Computed values

With transition-state theory on rev-vdW-DF2//r2SCAN+rVV10, we obtain for the reaction HfCp2Cl2 → C10H9Cl2Hf* + H* (by C-H scission; HfCp2Cl2 = dichlorobis(cyclopentadienyl)hafnium) at a full inhibitor layer of acetylacetone (enol) (bound by Hacac → C5H7O2* + ½ H2; 2.5 per nm²), less one molecule per cell, on pristine Ru(0001) (1.57 nm² surface unit cell, gas-phase pressure of 10 Pa) (remark: not checked against measurements; assumes that the H is carried off; with estimated vibrations) a log10 of the net rate per site in s⁻¹, ignoring competing reactions (150 °C) of -0.3, a log10 of the net rate per site in s⁻¹, ignoring competing reactions (250 °C) of -0.5 and a log10 of the net rate per site in s⁻¹, ignoring competing reactions (350 °C) of -0.7.

Calculations on the reaction O-H* + MoO2Cl2 → O-MoO2Cl* + HCl at a full inhibitor layer of (dimethylamino)trimethylsilane (bound by SiMe3(NMe2) + H* → SiC3H9* + C2H7N; 2.0 per nm²), less one molecule per cell, on β-Si3N4(0001) slab carrying 6.0 OH and 6.0 NH surface groups per nm² (1.50 nm² surface unit cell, gas-phase pressure of 10 Pa) with transition-state theory on r2SCAN+rVV10 (remark: not checked against measurements; the slab has a lower form; with estimated vibrations) yield a log10 of the net rate per site in s⁻¹, ignoring competing reactions (250 °C) of 0.8, a log10 of the net rate per site in s⁻¹, ignoring competing reactions (400 °C) of 0.6 and a log10 of the net rate per site in s⁻¹, ignoring competing reactions (550 °C) of 0.5.

With transition-state theory on r2SCAN+rVV10, we obtain for the reaction Ru(EtCp)2 → C14H17Ru* + H* (by C-H scission; Ru(EtCp)2 = bis(ethylcyclopentadienyl)ruthenium) at a full inhibitor layer of trimethoxy(propyl)silane (bound by Si(nPr)(OMe)3 → SiC5H13O2* + CH2O* + ½ H2; 2.0 per nm²) on pristine Mo(110) (1.54 nm² surface unit cell, gas-phase pressure of 10 Pa) (remark: not checked against measurements; an unconfirmed saddle; assumes that the H is carried off; with estimated vibrations) a log10 of the net rate per site in s⁻¹, ignoring competing reactions (150 °C) of -1.5, a log10 of the net rate per site in s⁻¹, ignoring competing reactions (250 °C) of -1.5 and a log10 of the net rate per site in s⁻¹, ignoring competing reactions (350 °C) of -1.5.

With transition-state theory on r2SCAN+rVV10, we obtain for the reaction Hf(NMe2)4 → HfC8H24N4(H)* (in which the surface's O-H bond parts, with what it took from the surface in brackets; Hf(NMe2)4 = tetrakis(dimethylamido)hafnium) at a full inhibitor layer of chlorotrimethylsilane (bound by SiMe3Cl + H* → SiC3H9* + HCl; 2.5 per nm²), less one molecule per cell, on amorphous HfO2 with 6.7 OH per nm² (1.19 nm² cell, gas at 10 Pa) (remark: not checked against measurements; a product has no bond to the surface, and might desorb; one patch of a glass that a learned potential made; the product can fall back, so it assumes a further step that takes 1 s; with estimated vibrations) a log10 of the net rate per site in s⁻¹, ignoring competing reactions (150 °C) of -10.5, a log10 of the net rate per site in s⁻¹, ignoring competing reactions (250 °C) of -12.5 and a log10 of the net rate per site in s⁻¹, ignoring competing reactions (350 °C) of -13.8.

With transition-state theory on optB88-vdW//r2SCAN+rVV10, we obtain for the reaction HfCp(NMe2)3 → Hf(C5H5)(NMe2)2* + NMe2* (HfCp(NMe2)3 = (cyclopentadienyl)tris(dimethylamido)hafnium) at a full inhibitor layer of hexanethiol (bound by HexSH → C6H13S* + ½ H2; 6.1 per nm²), less one molecule per cell, on pristine Cu(111) (1.48 nm² surface unit cell, gas-phase pressure of 10 Pa) (remark: not checked against measurements; a lower path may exist; a surface atom is drawn up, over an unknown barrier; from a constrained structure, not a true saddle; the final products' energy is unknown; the inhibitors move aside, over an unknown barrier; with estimated vibrations) a log10 of the net rate per site in s⁻¹, ignoring competing reactions (150 °C) of -89.3, a log10 of the net rate per site in s⁻¹, ignoring competing reactions (250 °C) of -73.3 and a log10 of the net rate per site in s⁻¹, ignoring competing reactions (350 °C) of -62.4.

With transition-state theory on r2SCAN+rVV10, we obtain for the reaction Hf(OtBu)4 → C16H35HfO4* + H* (by C-H scission; Hf(OtBu)4 = tetrakis(tert-butoxo)hafnium) at a full inhibitor layer of trimethoxy(propyl)silane (bound by Si(nPr)(OMe)3 → SiC5H13O2* + CH2O* + ½ H2; 2.0 per nm²), less one molecule per cell, on bare W(110) (1.48 nm² cell, gas at 10 Pa) (remark: not checked against measurements; assumes that the H is carried off; the reference layer relaxed to a lower form; with estimated vibrations) a log10 of the net rate per site in s⁻¹, ignoring competing reactions (150 °C) of 1.7, a log10 of the net rate per site in s⁻¹, ignoring competing reactions (250 °C) of -0.1 and a log10 of the net rate per site in s⁻¹, ignoring competing reactions (350 °C) of -1.2.

With transition-state theory on ωB97M-V//r2SCAN+rVV10, we obtain for the reaction O-H* + Ta(NMe2)5 → O-Ta(NMe2)4* + HNMe2 (Ta(NMe2)5 = pentakis(dimethylamido)tantalum) at a full inhibitor layer of (dimethylamino)trimethylsilane (bound by SiMe3(NMe2) + H* → SiC3H9* + C2H7N; 0.7 per nm²) on methylated a-SiO2 (SiOCH model) with 2.8 Si-CH3 and 1.4 OH per nm² (1.45 nm² surface unit cell, gas-phase pressure of 10 Pa) (remark: not checked against measurements; one patch of a glass that a learned potential made; the slab may have a lower form; with estimated vibrations) a log10 of the net rate per site in s⁻¹, ignoring competing reactions (150 °C) of -3.5, a log10 of the net rate per site in s⁻¹, ignoring competing reactions (250 °C) of -3.2 and a log10 of the net rate per site in s⁻¹, ignoring competing reactions (350 °C) of -3.0.

Calculations on the reaction O-H* + Ru(EtCp)2 → O-Ru(EtCp)* + EtCpH (Ru(EtCp)2 = bis(ethylcyclopentadienyl)ruthenium) at a full inhibitor layer of (dimethylamino)trimethylsilane (bound by SiMe3(NMe2) + H* → SiC3H9* + C2H7N; 2.7 per nm²), less one molecule per cell, on amorphous Al2O3 with 7.2 OH per 100 Å² of surface (1.11 nm² surface unit cell, gas-phase pressure of 10 Pa) with transition-state theory on optB88-vdW//r2SCAN+rVV10 (remark: not checked against measurements; an unconfirmed saddle; one patch of a glass that a learned potential made; the slab has a lower form; with estimated vibrations) yield a log10 of the net rate per site in s⁻¹, ignoring competing reactions (150 °C) of -21.4, a log10 of the net rate per site in s⁻¹, ignoring competing reactions (250 °C) of -17.8 and a log10 of the net rate per site in s⁻¹, ignoring competing reactions (350 °C) of -15.3.